Simulation summary

Au diffusion along the coincidence-site-lattice interface between Rh(111) and O-terminated α-quartz SiO<sub>2</sub>(0001), near-coincidence 13:4 cell, rotated through 13.9°, SiO<sub>2</sub> layer under -1.5% and -1.5% in-plane strain by RPBE (remark: the same calculation in r2SCAN missed its lab check; an idealized interface) => energy of the substitutional Au above the most stable state of Au there 0.00 eV, energy of the pair of substitutional Au and a vacancy on Rh sites above the most stable state of Au there 0.07 eV, energy of the Au interstitial or interstitialcy above the most stable state of Au there 1.38 eV